## rhombohedral HfBaO<sub>2</sub> [#160], (11-20)-oriented surface, film thickness 3.7 Å
LDA results
remark: doubtful
work function φ: 1.34 eV

## Cs4Br3Cl [Im-3m]
PBEsol results
static dielectric constant ε<sub>0</sub>: 8.9

## trigonal HgCd<sub>2</sub>S<sub>2</sub>Se [#156], neutral Se antisite on the Hg site (Se<sub>Hg</sub>), biaxial ε<sub>∥</sub> = +1.6%, (0001) plane in the ordered lattice's basis, cell size 24 atoms, μ<sub>i</sub> at pure-element values
MACE-MPA-0 (machine-learned potential) results
formation enthalpy: 1.43 eV

## orthorhombic GaPtCa [#62], (010)-oriented surface, film thickness 8.8 Å
r2SCAN+SOC results
calculated band gap: 0.00 eV

## ZrC, (110) film, about 8 Å thick, with Hf for the outermost Zr
PBEsol results
work function φ: 3.77 eV

## monoclinic Ti<sub>3</sub>CN<sub>2</sub> [#12], Hf replacing Ti (Hf<sub>Ti</sub>) (site 1 of 2), 1 of 15 replaced
vdW-DF-C09 results
electronic DOS in a window of about ±0.4 eV centered on the Fermi energy: 0.337 states/eV per atom

## rhombohedral Zr<sub>4</sub>CN<sub>3</sub> [#166], (11-20)-oriented surface, film thickness 8.2 Å
PBE results
average nearest-neighbor distance: 2.198 Å
z<sub>max</sub> − z<sub>min</sub> of the slab's atomic positions: 6.545 Å
shortest interatomic distance: 2.140 Å

## trigonal Co<sub>2</sub>FeSi<sub>6</sub> [#164], (10-10)-oriented surface, film thickness 13.0 Å
PBEsol results
remark: doubtful
work function φ: 4.81 eV

## tetragonal ordered Hf<sub>0.5</sub>Zr<sub>0.5</sub>GeO<sub>4</sub> [#82], neutral Hf antisite on the Ge site (Hf<sub>Ge</sub>) (site 1 of 2), 24-atom supercell, referenced to the pure elements
SevenNet-0+D3(BJ) (machine-learned potential) results
formation enthalpy: -4.90 eV

## tetragonal ordered CsIn<sub>0.5</sub>Al<sub>0.5</sub>Br<sub>2</sub>Cl [#139], (100)-oriented surface, film thickness 15.8 Å
MACE-MPA-0 (machine-learned potential) results
remark: doubtful: the cells may differ in a second way, such as a distortion that only some of them made, so their differences needn't come from the stated change
surface energy: -0.01 J/m^2

## Y4InN5 [Immm], (010) surface, 9.7 Å film
PBE results
remark: doubtful: it includes the strain energy of another functional's geometry
surface energy: 0.87 J/m^2

## monoclinic HfSi<sub>3</sub>O<sub>8</sub> [#5], neutral Si-site vacancy (V<sub>Si</sub>) (site 2 of 2), 24-atom supercell, referenced to the pure elements
PBEsol results
remark: doubtful
formation enthalpy: 13.21 eV

## body-centered cubic Na
r2SCAN results
calculated band gap: 0.00 eV
lab value: band gap 0 eV (bcc, a metal, no gap)

## cubic WNa<sub>2</sub>O<sub>4</sub> [#227], neutral W-site vacancy (V<sub>W</sub>), supercell size: 56 atoms
r2SCAN results
net magnetic moment of the simulation cell (spin only): 6 μB
highest spin magnetic moment among all atomic sites: 1.368 μB

## hexagonal ordered In<sub>0.5</sub>Ga<sub>0.5</sub>Se<sub>0.5</sub>Te<sub>0.5</sub> [#187], As replacing Te (As<sub>Te</sub>), 1 of 8 replaced
RPBE+D3 results
remark: doubtful: it includes the strain energy of another functional's geometry
substitution energy E<sub>sub</sub>: 0.82 eV

## Cu2AlGaO4 [P-3m1], (11-20) surface, 4.4 Å film
PBE results
ionisation energy: 4.71 eV

## trigonal Te, (0001)-oriented surface, film thickness 11.9 Å
PBEsol results
remark: doubtful
average nearest-neighbor distance: 3.041 Å
shortest interatomic distance: 3.039 Å

## Si2CGe [P3m1], P substituting for C (site 3 of 4), 1 in 12
PET-MAD-S 1.6 (machine-learned potential) results
substitution energy E<sub>sub</sub>: -0.49 eV

## rhombohedral AlTiC<sub>2</sub> [#166], (10-10)-oriented surface, film thickness 4.4 Å
LDA results
remark: doubtful: it includes the strain energy of another functional's geometry
surface energy: 2.63 J/m^2

## orthorhombic Pd<sub>3</sub>Ti<sub>2</sub> [#63]
r2SCAN results
electronic DOS in a window of about ±0.4 eV centered on the Fermi energy: 0.770 states/eV per atom

## tetragonal BNbO<sub>4</sub> [#141], W replacing Nb (W<sub>Nb</sub>), 1 of 6 replaced
LDA results
net magnetic moment of the simulation cell (spin only): 0.999 μB

## trigonal In<sub>2</sub>AlGa<sub>3</sub>N<sub>6</sub> [#157]
r2SCAN results
theoretical density: 6.090 g cm⁻³
average nearest-neighbor distance: 1.949 Å
unit-cell parameter a: 5.699 Å
cell length c: 5.330 Å
mean interatomic distance between aluminum and its 4 nearest neighbouring atoms: 1.873 Å
mean interatomic distance between indium and its 4 nearest neighbouring atoms: 2.131 Å

## monoclinic Ru<sub>3</sub>WO<sub>8</sub> [#10]
PBEsol results
remark: doubtful: it includes the strain energy of another functional's geometry
formation enthalpy: -1.34 eV per atom

## Pt2GeSi [Pmc21], (010) surface, 18.3 Å film
PBEsol results
electronic DOS in a window of about ±0.2 eV centered on the Fermi energy: 0.377 states/eV per atom

## rutile GeO2 [P42/mnm], (001) surface, 5.8 Å film
PBE results
average nearest-neighbor distance: 1.819 Å
z<sub>max</sub> − z<sub>min</sub> of the slab's atomic positions: 6.360 Å
shortest interatomic distance: 1.819 Å

## orthorhombic SnBaGe<sub>2</sub> [#63], (001)-oriented surface, film thickness 10.4 Å
WC results
remark: doubtful: it includes the strain energy of another functional's geometry
surface energy: 0.43 J/m^2

## orthorhombic ordered Zr<sub>0.5</sub>Ti<sub>0.5</sub>S<sub>2</sub> [#65]
MACE-MPA-0 (machine-learned potential) results
formation enthalpy: -1.28 eV per atom

## trigonal PbSn<sub>2</sub>SeTe<sub>2</sub> [#156], neutral Pb antisite on the Sn site (Pb<sub>Sn</sub>) (next to 6 Te), supercell size: 24 atoms
PBEsol results
mean outward displacement of first-shell atoms from the defect site: 0.043 Å
largest atomic shift in the host crystal: 0.063 Å

## cubic BiNb<sub>6</sub>Sb [#200], neutral Nb antisite on the Sb site (Nb<sub>Sb</sub>), supercell size: 32 atoms
r2SCAN results
electronic DOS in a window of about ±0.4 eV centered on the Fermi energy: 0.649 states/eV per atom

## tetragonal ordered PbTe<sub>0.5</sub>S<sub>0.5</sub> [#123], (110)-oriented surface, film thickness 9.4 Å
PET-OMat-S (machine-learned potential) results
surface energy: 0.15 J/m^2

## rhombohedral BiLiO<sub>3</sub> [#167], (11-20)-oriented surface, film thickness 10.8 Å
PBEsol results
electron affinity χ: 7.14 eV

## zinc-blende CdSe
BLYP+D3(BJ) results
formation enthalpy: -0.56 eV per atom
lab value: CdSe (P63mc): formation enthalpy -32.6 kcal/mol, or -0.707 eV/atom (300 K)